Formula	Space group	Functional	Volume [Å^3/atom]
KRb3Sr4BiAs3	I4mm, tetragonal	HSE06	42